With r2SCAN meta-GGA, we obtain for the lutetium yttrium oxide Lu3Y5O12 (P1) a hole effective mass mh* at 16° to the [1−10] axis of 3.7 m₀, a hole effective mass at 14° from the normal to the ab plane of 4.3 m₀ and a hole effective mass mh* at 10° to the [110] axis of 10 m₀. With r2SCAN meta-GGA, we obtain for the calcium iridium phosphide CaIr2P2 (P3_221) an effective hole mass parallel to the ab plane of 1.1 m₀ and a hole effective mass along the c axis of 0.57 m₀.